DFT results

gaseous CH2CHO⁻, anion of: vinoxy radical by ωB97M-V//ωB97X-D3(BJ) → multiplicity of the electronic ground state 1
SrAuCd [Pnma], r2SCAN cell and atomic positions, with c > a > b by PBEsol + Boltzmann transport with a constant mean free path (remark: the same calculation in r2SCAN missed its lab check) → ordinary Hall coefficient for B ∥ a and ωcτ ≪ 1 at 295 K (RH < 0 for electrons) 4.40 ×10⁻¹⁰ m³/C, ordinary RH at 295 K (H ∥ b, low-field limit, negative if electron-like) -2.17 ×10⁻¹⁰ m³/C, low-field ordinary RH (295 K, H ∥ c) 2.59 ×10⁻¹⁰ m³/C, ordinary RH at 295 K (low-field limit, directional average, negative if electron-like) 1.60 ×10⁻¹⁰ m³/C
AsCl3 adsorbed on hydroxylated α-Al2O3(0001), with 15.3 bridging OH per nm², coverage 0.73 per nm², intact by r2SCAN+rVV10 → E_def(surface) 0.12 eV, adsorbate strain energy (distortion/interaction analysis) 0.07 eV, interaction energy between the deformed adsorbate and the deformed surface -0.99 eV, adsorption energy contribution from nonlocal vdW correlation -0.33 eV, ZPE change on adsorption 0.01 eV, highest harmonic vibrational frequency of the adsorbate 382 cm⁻¹
amorphous HfO2 with 6.7 OH per nm², reaction O-H* + HfCp(NMe2)3 → O-Hf(C5H5)(NMe2)2* + HNMe2 (HfCp(NMe2)3 = (cyclopentadienyl)tris(dimethylamido)hafnium) at a full inhibitor layer of 3-hexyne (bound by hexyne + H* → C6H11*; 2.5 per nm²), 1.19 nm² cell by r2SCAN+rVV10 (remark: a surface atom is drawn up, over an unknown barrier; an unconfirmed saddle; one patch of a glass that a learned potential made) → reacting H–N bond distance at the saddle point 1.40 Å, reacting Hf–O bond distance at the saddle point 2.54 Å, reacting O–H bond distance at the saddle point 1.12 Å, reacting Hf–N bond distance at the saddle point 2.14 Å